Simulation summary

C2CdInSc in P-4m2
functional: optB88-vdW
formation enthalpy: 0.7 eV/atom